Relaxed structures from a DFT study of these cases:
- a C dangling bond (backed by three Si) with added F near the interface of SiO2 on the polar faces of 4H-SiC (model 3)
- a C dangling bond (backed by three Si) near the interface of SiO2 on the polar faces of 4H-SiC (model 3)

They can include metastable forms and reference structures, such as a clean host or a free molecule. Learned potentials proposed many of the starting structures, and made any amorphous part.

A periodic cell (C91FH7O62Si119), relaxed in r2SCAN:
280
Lattice="11.0972 0 0 -0.4268 11.089 0 -0.2774 0.1456 26.3739" pbc="T T T"
C 4.128 4.494 0.594
C 3.269 7.488 0.576
C 5.515 9.638 0.644
C 0.038 0.056 0.738
C 8.03 0.788 0.661
C 5.03 1.528 0.691
C 10.13 3.015 0.723
C 7.138 3.773 0.667
C 1.157 5.221 0.736
C 1.961 2.188 0.755
C 9.299 5.971 0.789
C 6.331 6.685 0.823
C 0.334 8.175 0.783
C 8.51 8.98 0.81
C 2.416 10.412 0.831
Si 3.718 2.751 1.232
Si 9.769 1.264 1.263
Si 6.74 2.03 1.297
Si 0.726 3.499 1.332
Si 8.849 4.246 1.316
Si 5.841 4.943 1.336
Si 2.869 5.739 1.253
Si 4.998 7.953 1.281
Si 4.193 10.883 1.264
Si -0.1 6.457 1.359
Si 8.062 7.211 1.382
Si 2.028 8.66 1.367
Si 10.231 9.449 1.395
Si 7.173 10.182 1.352
Si 1.625 0.545 1.615
C 9.731 1.274 3.192
C 6.73 2.02 3.192
C 3.726 2.758 3.163
C 0.749 3.497 3.226
C 8.857 4.236 3.212
C 5.86 4.97 3.212
C 2.888 5.727 3.17
C -0.093 6.458 3.246
C 5.019 7.932 3.183
C 7.167 10.159 3.229
C 4.174 10.883 3.185
C 8.025 7.215 3.251
C 2.043 8.663 3.254
C 10.18 9.424 3.276
C 1.616 0.54 3.404
Si 6.305 0.295 3.839
Si 8.442 2.506 3.832
Si 5.438 3.245 3.827
Si 2.461 3.998 3.824
Si 7.582 5.468 3.844
Si 4.584 6.211 3.83
Si 6.727 8.432 3.847
Si 3.347 1.043 3.878
Si 0.312 1.791 3.901
Si 10.568 4.735 3.858
Si 1.615 6.941 3.865
Si 9.737 7.696 3.885
Si 3.748 9.165 3.851
Si 0.77 9.884 3.94
Si 8.881 10.65 3.865
C 6.305 0.29 5.735
C 8.44 2.508 5.732
C 5.445 3.249 5.723
C 2.466 3.997 5.73
C 7.581 5.471 5.737
C 4.59 6.214 5.727
C 6.724 8.425 5.741
C 3.744 9.169 5.749
C 3.333 1.04 5.766
C 0.323 1.784 5.782
C 10.575 4.737 5.753
C 1.615 6.947 5.76
C 9.726 7.692 5.773
C 0.764 9.897 5.814
C 8.872 10.643 5.76
Si 1.614 0.549 6.403
Si 9.716 1.281 6.382
Si 6.728 2.017 6.351
Si 3.744 2.768 6.37
Si 0.761 3.51 6.384
Si 8.868 4.239 6.359
Si 5.868 4.979 6.351
Si 2.89 5.717 6.375
Si -0.09 6.461 6.391
Si 8.012 7.197 6.37
Si 5.017 7.933 6.372
Si 2.045 8.665 6.407
Si 10.147 9.413 6.413
Si 7.16 10.146 6.37
Si 4.176 10.89 6.38
C 6.724 2.014 8.233
C 8.875 4.244 8.24
C 5.865 4.981 8.237
C 1.608 0.55 8.297
C 9.719 1.276 8.259
C 3.736 2.768 8.252
C 0.764 3.509 8.274
C 2.886 5.72 8.267
C -0.087 6.471 8.281
C 8.017 7.199 8.253
C 5.013 7.929 8.26
C 2.039 8.671 8.297
C 10.148 9.416 8.304
C 7.16 10.137 8.258
C 4.166 10.887 8.263
Si 7.158 3.749 8.839
Si 10.992 0.054 8.933
Si 8.011 0.778 8.866
Si 5.007 1.532 8.874
Si 2.043 2.279 8.921
Si 10.149 2.999 8.878
Si 4.155 4.485 8.891
Si 1.183 5.235 8.916
Si 9.302 5.975 8.885
Si 6.311 6.708 8.872
Si 3.309 7.434 8.925
Si 0.333 8.192 8.948
Si 8.446 8.912 8.924
Si 5.448 9.653 8.887
Si 2.461 10.398 8.918
C 8.004 0.766 10.739
C 7.162 3.751 10.702
C -0.113 0.062 10.844
C 4.995 1.532 10.758
C 2.045 2.285 10.83
C 10.149 2.989 10.758
C 4.146 4.486 10.784
C 1.177 5.239 10.816
C 9.318 5.98 10.77
C 6.318 6.712 10.751
C 3.3 7.43 10.835
C 8.456 8.902 10.838
C 5.444 9.647 10.772
C 2.456 10.403 10.813
C 0.337 8.207 10.869
Si 6.722 2.018 11.29
Si 8.88 4.243 11.316
Si 5.875 4.982 11.314
Si 1.607 0.557 11.444
Si 9.668 1.29 11.432
Si 0.74 3.513 11.418
Si 8.024 7.156 11.443
Si 5.024 7.917 11.396
Si 7.155 10.135 11.394
Si 4.172 10.889 11.396
Si 3.761 2.777 11.472
Si 2.872 5.699 11.48
Si -0.086 6.476 11.469
Si 2.05 8.695 11.497
Si 10.15 9.435 11.521
C 6.716 1.999 13.1
C 8.905 4.255 13.137
C 5.856 4.988 13.13
C 1.607 0.59 13.327
C 0.709 3.519 13.298
C 5.028 7.884 13.27
C 7.14 10.111 13.269
C 4.191 10.885 13.279
C 9.613 1.3 13.358
C 2.865 5.678 13.44
C -0.063 6.488 13.39
C 8.027 7.112 13.371
C 2.081 8.724 13.432
C 3.792 2.783 13.453
C 10.155 9.461 13.485
Si 6.323 0.335 13.78
Si 0.24 1.796 13.849
Si 3.361 1.026 13.923
Si 8.284 2.655 13.868
Si 5.648 3.302 13.898
Si 10.512 4.759 13.892
Si 7.536 5.267 13.89
Si 4.632 6.142 13.869
Si 6.739 8.354 13.854
Si 2.388 3.916 14.049
Si 1.65 6.998 14.041
Si 9.716 7.684 14.025
Si 3.854 9.164 13.969
Si 8.778 10.662 14.007
Si 0.807 9.994 14.074
C 7.164 3.73 15.117
O 6.444 0.556 15.396
O 3.423 0.846 15.546
O 0.093 1.865 15.462
O 10.203 4.82 15.521
O 4.848 5.948 15.48
H 9.703 7.651 15.508
O 6.699 8.254 15.48
O 4.222 9.148 15.602
O 8.455 10.68 15.642
O 2.05 3.638 15.683
O 1.773 7.199 15.677
O 1.013 10.245 15.72
H 7.17 3.725 16.203
Si 1.014 2.647 16.53
Si 5.543 8.748 16.504
Si 7.106 11.104 16.462
Si 2.401 0.167 16.6
Si 10.504 4.877 17.108
Si 4.701 6.049 17.078
Si 1.856 6.754 17.232
O 1.707 1.445 17.346
O 6.295 9.953 17.289
O 7.909 1.203 17.472
O 0.001 3.426 17.521
O 0.577 5.874 17.497
O 3.167 5.866 17.495
O 5.197 7.537 17.517
O 5.509 4.863 17.792
O 2.73 10.523 17.81
O 9.309 5.483 18.024
O 1.819 7.853 18.415
Si 7.596 1.672 18.965
O 7.03 3.183 19.008
Si 5.714 4.101 19.2
Si 9.62 6.256 19.446
O 10.494 7.641 19.418
Si 2.579 10.52 19.424
O 4.455 3.165 19.604
O 6.524 0.682 19.689
Si 0.894 8.218 19.711
O 8.987 1.626 19.792
O 1.145 9.829 19.825
O 3.825 9.598 19.919
O 8.17 6.652 20.023
O 3.064 0.927 20.058
O 5.955 5.216 20.342
O 10.434 5.155 20.337
O 5.884 7.87 20.528
Si 3.836 2.18 20.746
Si 6.762 6.54 20.8
Si 4.768 8.925 21.05
O 1.341 7.624 21.16
Si 6.265 0.605 21.302
Si 9.033 1.716 21.399
O 5.018 1.559 21.667
O 2.9 3.055 21.72
O 9.368 3.222 21.841
Si 10.35 4.503 21.815
O 5.556 10.166 21.756
O 10.125 0.701 22.007
O 7.591 1.234 21.989
O 3.799 8.111 22.046
O 2.742 5.698 22.12
Si 2.437 7.282 22.302
O 7.093 6.356 22.377
O 0.671 4.109 22.459
Si 2.276 4.233 22.627
O 9.665 5.625 22.733
O 8.836 9.617 23.239
Si 8.268 5.993 23.418
Si 9.515 11.072 23.434
O 1.965 7.655 23.847
O -0.113 11.076 24.103
O 2.723 4.119 24.198
O 8.64 7.277 24.304
O 6.47 8.772 24.363
Si 8.075 8.758 24.384
O 8.992 0.791 24.454
O 7.865 4.847 24.453
O 5.305 4.178 24.583
O 7.144 2.449 24.669
O 3.952 6.383 24.71
O 3.956 9.103 24.671
O 5.869 11.184 24.684
Si 3.13 7.743 25.031
Si 3.914 4.809 25.086
Si 5.377 9.702 25.144
Si 7.564 1.004 25.181
Si 6.78 3.911 25.178
Si 0.831 0.406 25.559
O 1.373 1.976 25.71
F 6.243 6.686 25.765
O 8.538 9.412 25.785
O 1.747 10.55 25.78
H 4.76 1.663 25.966
H 9.884 3.189 25.998
H 0.823 5.357 26.011
H 9.037 6.151 26.073
H 0.055 8.33 26.059

A periodic cell (C91FH7O62Si119), relaxed in HSE06:
280
Lattice="11.0972 0 0 -0.4268 11.089 0 -0.2774 0.1456 26.3739" pbc="T T T"
C 4.122 4.493 0.608
C 3.269 7.489 0.588
C 8.029 0.791 0.677
C 5.028 1.531 0.711
C 10.128 3.018 0.742
C 7.135 3.775 0.682
C 5.513 9.64 0.664
C 0.038 0.061 0.755
C 1.958 2.189 0.767
C 1.154 5.223 0.754
C 9.296 5.974 0.804
C 6.328 6.689 0.83
C 0.334 8.176 0.8
C 8.513 8.978 0.82
C 2.411 10.416 0.836
Si 9.768 1.268 1.281
Si 6.738 2.032 1.313
Si 3.713 2.752 1.251
Si 8.847 4.248 1.331
Si 5.837 4.947 1.348
Si 2.867 5.741 1.267
Si 4.996 7.954 1.299
Si 4.19 10.886 1.28
Si 0.725 3.501 1.352
Si -0.102 6.46 1.376
Si 8.059 7.213 1.402
Si 2.029 8.663 1.379
Si 10.23 9.451 1.412
Si 7.175 10.182 1.364
Si 1.625 0.547 1.632
C 9.73 1.276 3.205
C 6.73 2.023 3.204
C 3.725 2.761 3.176
C 0.748 3.5 3.241
C 8.856 4.239 3.225
C 5.859 4.973 3.222
C 2.888 5.73 3.18
C 5.017 7.935 3.197
C 7.168 10.16 3.239
C 4.172 10.885 3.197
C -0.094 6.461 3.259
C 8.024 7.216 3.266
C 2.043 8.667 3.265
C 10.18 9.427 3.289
C 1.616 0.543 3.42
Si 6.305 0.297 3.847
Si 8.441 2.509 3.841
Si 5.437 3.247 3.835
Si 2.461 4.001 3.834
Si 4.583 6.214 3.839
Si 3.348 1.046 3.889
Si 0.312 1.793 3.912
Si 10.567 4.737 3.868
Si 7.58 5.471 3.854
Si 1.615 6.944 3.874
Si 9.736 7.699 3.895
Si 6.726 8.435 3.857
Si 3.747 9.168 3.862
Si 8.881 10.653 3.875
Si 0.771 9.886 3.95
C 6.305 0.293 5.74
C 8.44 2.511 5.738
C 5.445 3.252 5.728
C 2.466 4 5.736
C 7.581 5.473 5.743
C 4.59 6.216 5.732
C 6.723 8.428 5.747
C 3.334 1.043 5.773
C 0.324 1.787 5.789
C 10.576 4.74 5.759
C 1.616 6.95 5.765
C 9.726 7.696 5.779
C 3.744 9.172 5.755
C 0.765 9.9 5.821
C 8.872 10.646 5.766
Si 1.615 0.552 6.406
Si 9.716 1.283 6.385
Si 6.728 2.019 6.352
Si 3.744 2.772 6.372
Si 0.762 3.514 6.387
Si 8.868 4.241 6.361
Si 5.868 4.982 6.353
Si 2.891 5.72 6.378
Si -0.09 6.464 6.393
Si 8.012 7.2 6.371
Si 5.017 7.935 6.374
Si 2.046 8.668 6.411
Si 10.148 9.416 6.417
Si 7.16 10.148 6.372
Si 4.176 10.892 6.383
C 6.725 2.016 8.232
C 8.876 4.247 8.239
C 5.866 4.984 8.236
C 1.61 0.553 8.298
C 9.721 1.279 8.258
C 3.737 2.771 8.251
C 0.766 3.513 8.274
C 2.887 5.723 8.266
C -0.085 6.475 8.28
C 8.018 7.202 8.252
C 5.013 7.932 8.26
C 2.04 8.674 8.298
C 10.149 9.42 8.304
C 7.161 10.139 8.257
C 4.167 10.89 8.263
Si 7.16 3.752 8.833
Si 10.994 0.057 8.931
Si 8.013 0.78 8.861
Si 5.007 1.535 8.87
Si 2.045 2.282 8.919
Si 10.151 3.002 8.874
Si 4.156 4.488 8.887
Si 1.185 5.238 8.913
Si 9.304 5.979 8.88
Si 6.312 6.711 8.866
Si 3.31 7.437 8.922
Si 0.334 8.196 8.946
Si 8.448 8.915 8.921
Si 5.449 9.656 8.883
Si 2.462 10.401 8.916
C 8.006 0.768 10.73
C 10.152 2.992 10.749
C 7.164 3.754 10.693
C 6.321 6.715 10.741
C -0.111 0.066 10.838
C 4.996 1.535 10.751
C 2.048 2.29 10.824
C 4.147 4.489 10.777
C 1.179 5.243 10.809
C 9.322 5.984 10.761
C 3.301 7.433 10.829
C 8.459 8.904 10.831
C 5.446 9.65 10.765
C 2.458 10.407 10.808
C 0.34 8.211 10.863
Si 6.724 2.021 11.274
Si 8.883 4.247 11.301
Si 5.877 4.986 11.298
Si 1.609 0.561 11.434
Si 9.669 1.294 11.424
Si 0.742 3.517 11.407
Si 8.026 7.158 11.431
Si 5.026 7.919 11.384
Si 7.157 10.138 11.382
Si 4.175 10.892 11.387
Si 3.764 2.78 11.466
Si 2.874 5.703 11.472
Si -0.083 6.48 11.46
Si 2.053 8.699 11.489
Si 10.152 9.439 11.512
C 6.718 2.001 13.081
C 8.91 4.259 13.12
C 5.858 4.992 13.11
C 1.609 0.596 13.314
C 9.612 1.307 13.347
C 0.711 3.525 13.284
C 5.031 7.885 13.255
C 7.144 10.113 13.254
C 4.195 10.889 13.268
C 3.799 2.787 13.442
C 2.866 5.682 13.427
C -0.059 6.494 13.377
C 8.031 7.109 13.354
C 2.086 8.73 13.421
C 10.158 9.466 13.469
Si 6.33 0.338 13.765
Si 0.241 1.803 13.832
Si 8.284 2.661 13.845
Si 6.744 8.354 13.832
Si 3.364 1.029 13.91
Si 5.653 3.306 13.875
Si 10.514 4.766 13.88
Si 7.539 5.267 13.866
Si 4.634 6.144 13.852
Si 2.391 3.919 14.031
Si 1.653 7.004 14.028
Si 9.717 7.689 14.005
Si 3.861 9.166 13.954
Si 8.781 10.666 13.989
Si 0.81 10.001 14.059
C 7.166 3.735 15.087
O 6.461 0.562 15.378
O 0.093 1.877 15.443
O 3.424 0.846 15.531
O 10.203 4.833 15.507
O 4.852 5.943 15.461
H 9.698 7.66 15.487
O 6.713 8.25 15.455
O 4.239 9.145 15.582
O 8.463 10.679 15.622
O 2.052 3.642 15.66
O 1.774 7.211 15.663
O 1.013 10.255 15.702
H 7.168 3.73 16.172
Si 7.118 11.101 16.442
Si 1.016 2.658 16.506
Si 5.558 8.742 16.477
Si 2.396 0.176 16.584
Si 10.51 4.89 17.092
Si 4.706 6.049 17.055
Si 1.858 6.769 17.218
O 1.706 1.457 17.321
O 6.307 9.946 17.26
O 7.92 1.189 17.461
O 0.01 3.441 17.498
O 0.581 5.886 17.477
O 3.172 5.888 17.475
O 5.217 7.53 17.488
O 5.498 4.855 17.773
O 2.713 10.536 17.803
O 9.324 5.492 18.018
O 1.816 7.856 18.411
Si 7.601 1.665 18.949
O 7.027 3.172 18.976
Si 5.718 4.096 19.179
Si 9.621 6.268 19.44
O 10.502 7.646 19.418
Si 2.574 10.529 19.415
O 4.462 3.168 19.599
O 6.528 0.682 19.673
Si 0.9 8.222 19.709
O 8.987 1.618 19.782
O 1.147 9.833 19.822
O 3.82 9.61 19.911
O 3.057 0.937 20.047
O 8.17 6.678 19.998
O 5.977 5.215 20.31
O 10.415 5.17 20.346
O 5.871 7.863 20.52
Si 3.836 2.185 20.735
Si 6.767 6.543 20.778
Si 4.765 8.93 21.035
O 1.349 7.633 21.158
Si 6.266 0.606 21.282
Si 9.034 1.706 21.389
O 5.014 1.551 21.648
O 2.912 3.068 21.713
O 5.565 10.167 21.731
O 9.391 3.204 21.824
Si 10.352 4.498 21.813
O 10.109 0.684 22.011
O 7.585 1.243 21.97
O 3.797 8.128 22.039
O 2.745 5.71 22.127
O 7.105 6.344 22.35
Si 2.442 7.294 22.303
O 0.681 4.117 22.44
Si 2.283 4.242 22.621
O 9.66 5.59 22.758
O 8.87 9.604 23.266
Si 8.258 5.984 23.413
Si 9.514 11.072 23.447
O 1.979 7.665 23.849
O -0.117 11.114 24.119
O 2.721 4.118 24.192
O 8.626 7.268 24.294
O 6.488 8.801 24.387
Si 8.09 8.755 24.402
O 8.97 0.77 24.461
O 7.83 4.858 24.457
O 5.291 4.159 24.609
O 7.154 2.453 24.686
O 3.941 6.371 24.725
O 3.97 9.092 24.688
O 5.85 11.197 24.715
Si 3.135 7.739 25.041
Si 3.902 4.8 25.098
Si 7.555 1.005 25.199
Si 6.769 3.909 25.193
Si 5.379 9.709 25.166
Si 0.829 0.42 25.579
O 1.373 1.984 25.743
F 6.224 6.711 25.793
O 8.56 9.378 25.811
O 1.742 10.565 25.803
H 4.758 1.664 25.987
H 9.884 3.192 26.018
H 0.818 5.357 26.03
H 9.031 6.157 26.089
H 0.054 8.333 26.077
